Computed values

When Cs2CuAs (Cmcm) is calculated with DFT-r2SCAN, the E_form is -0.43 eV per atom.